DFT results

CaAlF5 (space group Immm), on the lattice of CaCoF5 by PBEsol => CBM effective mass 0.58 mₑ